DFT results

Within PET-MAD-S 1.6 (machine-learned potential), Ru4RhPt (P-6m2) is found to have an elastic constant C44 of 103.1 GPa, a Poisson's ratio (Hill average) of 0.301, a longitudinal speed of sound in a polycrystal of 5.613 km/s, a transverse speed of sound in a polycrystal of 2.993 km/s and an elastic Debye temperature of 414.5 K. Pb2GeSn (P3m1, trigonal) was studied in PET-OMAD-S (machine-learned potential), where its elastic constant C44 equals 11.66 GPa, its Poisson's ratio (Hill average) equals 0.335, its longitudinal speed of sound in a polycrystal equals 2.748 km/s, its transverse speed of sound in a polycrystal equals 1.369 km/s and its elastic Debye temperature equals 140.1 K. Within MACE-MPA-0 (machine-learned potential), LaCu2Sn3 (P6/mmm) is found to have an elastic constant C44 of 7.46 GPa and a Poisson's ratio (Hill average) of 0.402. Au5Pb (R32) was studied in MACE-MPA-0 (machine-learned potential), where its elastic constant C44 equals 18.06 GPa, its Poisson's ratio (Hill average) equals 0.450, its longitudinal speed of sound in a polycrystal equals 2.450 km/s, its transverse speed of sound in a polycrystal equals 0.739 km/s and its elastic Debye temperature equals 92.60 K. RuPdNi2Si8 (P4/mmm, tetragonal) was studied in PET-OMat-S (machine-learned potential), where its elastic constant C44 equals 37.86 GPa, its Poisson's ratio (Hill average) equals 0.405, its longitudinal speed of sound in a polycrystal equals 5.962 km/s, its transverse speed of sound in a polycrystal equals 2.386 km/s and its elastic Debye temperature equals 330.7 K. Within PBEsol+U+D4, Hg3Se2Te (P3m1, trigonal) is found to have an elastic constant C44 of 11.40 GPa, a Poisson's ratio (Hill average) of 0.381, a longitudinal speed of sound in a polycrystal of 2.895 km/s, a transverse speed of sound in a polycrystal of 1.269 km/s and an elastic Debye temperature of 137.3 K. Within PBEsol, Cu2MnSiSe4 (I-42m, tetragonal) is found to have an elastic constant C44 of 31.18 GPa, a largest spin moment on one atom of 4.166 μB, a Poisson's ratio (Hill average) of 0.352, a longitudinal speed of sound in a polycrystal of 4.455 km/s, a transverse speed of sound in a polycrystal of 2.127 km/s and an elastic Debye temperature of 258.1 K. Within PET-OMat-S (machine-learned potential), CaRu2GeAs (I4mm, tetragonal) is found to have an elastic constant C44 of 47.48 GPa, a Poisson's ratio (Hill average) of 0.265, a longitudinal speed of sound in a polycrystal of 5.049 km/s, a transverse speed of sound in a polycrystal of 2.854 km/s and an elastic Debye temperature of 357.7 K. Within MACE-MPA-0 (machine-learned potential), LaSc2NS2 (P-3m1) is found to have an elastic constant C44 of 75.77 GPa, a Poisson's ratio (Hill average) of 0.244, a longitudinal speed of sound in a polycrystal of 6.059 km/s, a transverse speed of sound in a polycrystal of 3.527 km/s and an elastic Debye temperature of 447.3 K. Within PET-OMat-S (machine-learned potential), YScN2 (P3m1) is found to have an elastic constant C44 of 125.7 GPa, a Poisson's ratio (Hill average) of 0.202, a longitudinal speed of sound in a polycrystal of 8.145 km/s, a transverse speed of sound in a polycrystal of 4.979 km/s and an elastic Debye temperature of 694.1 K. Within PET-OMAD-S (machine-learned potential), HfAu4Zn3 (P4/mmm, tetragonal) is found to have an elastic constant C44 of 45.04 GPa, a Poisson's ratio (Hill average) of 0.416, a longitudinal speed of sound in a polycrystal of 3.327 km/s, a transverse speed of sound in a polycrystal of 1.260 km/s and an elastic Debye temperature of 167.7 K. Within PET-MAD-S 1.6 (machine-learned potential), BaPdHgIn (R3m, rhombohedral) is found to have an elastic constant C44 of 15.48 GPa, a Poisson's ratio (Hill average) of 0.358, a longitudinal speed of sound in a polycrystal of 2.903 km/s, a transverse speed of sound in a polycrystal of 1.364 km/s and an elastic Debye temperature of 149.0 K. PdCu2Al3 (P4/mmm, tetragonal) was studied in SevenNet-l3i5 (machine-learned potential), where its elastic constant C44 equals 43.26 GPa and its Poisson's ratio (Hill average) equals 0.445. Within PBEsol, InGa2AlSb4 (P3m1, trigonal) is found to have an elastic constant C44 of 20.79 GPa, a Poisson's ratio (Hill average) of 0.278, a Vickers hardness (empirical estimate) of 3.767 GPa, a longitudinal speed of sound in a polycrystal of 3.922 km/s, a transverse speed of sound in a polycrystal of 2.173 km/s and an elastic Debye temperature of 231.5 K. Within Hartree-Fock, LiFeHf2O6 (R3, rhombohedral) is found to have an elastic constant C44 of 71.31 GPa, a largest spin moment on one atom of 4.616 μB, a Poisson's ratio (Hill average) of 0.273, a longitudinal speed of sound in a polycrystal of 6.080 km/s, a transverse speed of sound in a polycrystal of 3.395 km/s and an elastic Debye temperature of 495.4 K. Within LDA, TiPdGe (F-43m) is found to have an elastic constant C44 of 81.58 GPa, a Poisson's ratio (Hill average) of 0.339, a longitudinal speed of sound in a polycrystal of 5.621 km/s, a transverse speed of sound in a polycrystal of 2.772 km/s and an elastic Debye temperature of 363.7 K. Zn5S2Se2Te (R3m, rhombohedral) was studied in PET-OMat-S+D3(BJ) (machine-learned potential), where its elastic constant C44 equals 22.86 GPa, its Poisson's ratio (Hill average) equals 0.308, its longitudinal speed of sound in a polycrystal equals 4.436 km/s, its transverse speed of sound in a polycrystal equals 2.336 km/s and its elastic Debye temperature equals 275.9 K. Within SevenNet-0 (machine-learned potential), Ba3CdN2O (P4/mmm, tetragonal) is found to have an elastic constant C44 of 23.59 GPa, a Poisson's ratio (Hill average) of 0.300, a longitudinal speed of sound in a polycrystal of 3.809 km/s, a transverse speed of sound in a polycrystal of 2.036 km/s and an elastic Debye temperature of 234.1 K. Within Stillinger-Weber (force field), Hg3Zn4Se7 (I-4m2, tetragonal) is found to have an elastic constant C44 of 24.17 GPa, a Poisson's ratio (Hill average) of 0.328, a longitudinal speed of sound in a polycrystal of 3.644 km/s, a transverse speed of sound in a polycrystal of 1.842 km/s and an elastic Debye temperature of 210.4 K. YScIn6 (P4/mmm) was studied in MACE-MPA-0 (machine-learned potential), where its elastic constant C44 equals 21.02 GPa, its Poisson's ratio (Hill average) equals 0.294, its longitudinal speed of sound in a polycrystal equals 3.546 km/s, its transverse speed of sound in a polycrystal equals 1.916 km/s and its elastic Debye temperature equals 219.6 K. Ca2PtAu (Fm-3m, cubic) was studied in PBEsol, where its elastic constant C44 equals 34.37 GPa, its Poisson's ratio (Hill average) equals 0.315, its longitudinal speed of sound in a polycrystal equals 3.422 km/s, its transverse speed of sound in a polycrystal equals 1.780 km/s and its elastic Debye temperature equals 213.4 K. B7P4Sb3 (R3m, rhombohedral) was studied in PET-OMAD-S (machine-learned potential), where its elastic constant C44 equals 84.23 GPa, its Poisson's ratio (Hill average) equals 0.210, its Vickers hardness (empirical estimate) equals 14.39 GPa, its longitudinal speed of sound in a polycrystal equals 7.398 km/s, its transverse speed of sound in a polycrystal equals 4.483 km/s and its elastic Debye temperature equals 610.1 K. RbScC2S6 (R-3, rhombohedral) was studied in MACE-MPA-0 (machine-learned potential) (remark: doubtful: it relaxed to a cell whose proportions differ from the given one's by over 8%), where its elastic constant C44 equals 6.63 GPa, its highest zone-centre vibration of the computed cell equals 822.8 cm⁻¹, its Poisson's ratio (Hill average) equals 0.378, its longitudinal speed of sound in a polycrystal equals 3.922 km/s, its transverse speed of sound in a polycrystal equals 1.735 km/s and its elastic Debye temperature equals 200.5 K. Within MACE-MPA-0 (machine-learned potential), Cs2Sn2O3 (R-3m, rhombohedral) is found to have an elastic constant C44 of 7.08 GPa, a Poisson's ratio (Hill average) of 0.186, a longitudinal speed of sound in a polycrystal of 2.822 km/s, a transverse speed of sound in a polycrystal of 1.752 km/s and an elastic Debye temperature of 187.0 K.